Compound  System  Theory  Remark  Binding energy (positive = bound) relative to interstitial F located 7.9 Å into the Si, with the Fermi level at the Si valence band maximum [eV]  Binding energy relative to interstitial F at a depth of 7.9 Å in the Si (positive if bound) with the Fermi level at Si midgap [eV]  Binding energy with respect to the fluorine interstitial 7.9 Å deep in the silicon (positive when bound) for a Fermi level at the silicon conduction band edge [eV]
a Si dangling bond (backed by three Si) with added F near the interface of HfO2 on Si(001)  0.7 Å into the Si from interface 2, the lower (001) face of Si against HfO2  HSE  one site in one model; the site was built around H, so may be tight; a lower structure may be missing; the passivant also bonds to other atoms; not checked against measurements  2.80  2.85  2.35